Mg-Rh-In compound MgRhIn2 (Cmcm), (001) surface plane, 8.4 Å film by r2SCAN → WF 3.84 eV